We ran rev-vdW-DF2 on SiH3OC(CH3)(CHC(CH3)(O)) on Ir(111) (remark: this method missed its lab check; a lower, chelated state may have been missed) and found that its adsorption energy ΔE_ads (exothermic negative) is -1.55 eV and its formation energy with CH4(g), H2O(g), SiH4(g) and H2(g) as reference species is 3.60 eV.

When SiH3 adsorbed on bare C54-TiSi2(001) (coverage 0.64 per nm², intact) is calculated with rev-vdW-DF2 (remark: not checked against measurements; the thin slab distorts; the surface is metastable, as it has a lower form), the adsorbate binding energy Eb (more negative = stronger binding) is -2.84 eV.

When adsorbed BH3 on clean anatase-TiO2(101) (molecular adsorption, coverage 0.86 nm⁻²) is calculated with r2SCAN+rVV10 (remark: not checked against measurements; counts from the monomer, though the vapour can be largely dimers), the adsorbate binding energy Eb (more negative = stronger binding) is -1.58 eV.

When CF2/(2×2)-O/Ru(0001) with a quarter monolayer of hcp-site O (molecular adsorption, coverage 0.99 nm⁻²) is calculated with rev-vdW-DF2 (remark: not checked against measurements; at best metastable, as a reacted form is lower in r2SCAN+rVV10), the adsorbate binding energy Eb (more negative = stronger binding) is -2.59 eV.

When SiH4 on hydroxylated monoclinic HfO2(-111) with 2.3 terminal and 2.3 bridging OH per nm² (molecular adsorption, coverage 0.76 nm⁻²) is calculated with ωB97M-V//r2SCAN+rVV10 (remark: not checked against measurements), the adsorbate binding energy Eb (more negative = stronger binding) is -0.48 eV.

We ran RPA@PBEsol//r2SCAN+rVV10 on O* on clean TiN(100) (adsorbate density 0.86 nm^-2) (remark: not checked against measurements; a bond of the surface opens) and found that its adsorbate binding energy Eb (more negative = stronger binding) is -5.44 eV.

When C2H6 on free-standing graphene (molecular adsorption, coverage 0.77 nm⁻²) is calculated with r2SCAN+rVV10, the adsorbate binding energy Eb (more negative = stronger binding) is -0.20 eV.

When CO adsorbed on α-cristobalite SiO2(101) with 4.9 single silanols per nm² (coverage 0.61 per nm², intact) is calculated with ωB97M-V//r2SCAN+rVV10 (remark: the same calculation in r2SCAN+rVV10 missed its lab check), the adsorbate binding energy Eb (more negative = stronger binding) is -0.21 eV.

When SiMe3Cl adsorbed on Ge(100)-(2×1), with one Cl on each dimer atom (molecular adsorption, coverage 0.78 nm⁻²) is calculated with rev-vdW-DF2//r2SCAN+rVV10 (remark: not checked against measurements), the adsorbate binding energy Eb (more negative = stronger binding) is -0.27 eV.

We ran RPBE-D3//r2SCAN+rVV10 on Ti(OMe)4 adsorbed on Si(100)-(2×1), with one H on each dimer atom (molecular adsorption, coverage 0.85 nm⁻²) (remark: not checked against measurements; counts from the monomer, though the vapour can be largely dimers) and found that its adsorbate binding energy Eb (more negative = stronger binding) is -0.53 eV.

We ran rev-vdW-DF2//r2SCAN+rVV10 on SiMe3(NHSiMe3) adsorbed on β-Si3N4(0001) with 6.0 F and 6.0 NH per nm² (molecular adsorption, coverage 0.67 nm⁻²) (remark: not checked against measurements) and found that its adsorbate binding energy Eb (more negative = stronger binding) is -0.48 eV.

We ran rev-vdW-DF2//r2SCAN+rVV10 on NH2 adsorbed on hydroxylated β-Ga2O3(010) with 5.8 terminal OH and 5.8 bridging OH per nm² (molecular adsorption, coverage 0.73 nm⁻²) (remark: not checked against measurements) and found that its adsorbate binding energy Eb (more negative = stronger binding) is -0.81 eV.

When SiH2Cl2 adsorbed on Si0.5Ge0.5(100)-(2×1), with one H on each dimer atom (coverage 0.82 per nm², intact) is calculated with r2SCAN+rVV10 (remark: not checked against measurements; one random arrangement of the alloy), the adsorbate binding energy Eb (more negative = stronger binding) is -0.30 eV.

We ran r2SCAN+rVV10 on AlMe adsorbed on hydroxylated α-Al2O3(0001), with 15.3 bridging OH per nm² (molecular adsorption, coverage 0.73 nm⁻²) (remark: not checked against measurements; at best metastable, as a reacted form is lower in r2SCAN+rVV10; a bond of the surface opens) and found that its adsorbate binding energy Eb (more negative = stronger binding) is -1.07 eV.

We ran RPBE-D3//r2SCAN+rVV10 on SiMe3(NMe2) adsorbed on bare hexagonal La2O3(0001) (molecular adsorption, coverage 0.83 nm⁻²) (remark: not checked against measurements) and found that its adsorbate binding energy Eb (more negative = stronger binding) is -0.88 eV.

We ran RPBE//rev-vdW-DF2 on Al(CH3CH(CH2)CH3)I2 adsorbed on Al-terminated Al3Ta(110) (remark: the same calculation in rev-vdW-DF2 missed its lab check) and found that its adsorption energy ΔE_ads (exothermic negative) is -0.97 eV and its formation energy w.r.t. Al(s) + CH4(g) + HI(g) + H2(g) is 0.26 eV.